Computed values

PBEsol-1/2 gives pyrochlore Ta₂Sn₂O₇ (based on the r2SCAN crystal structure) a computed E_g of 3.32 eV.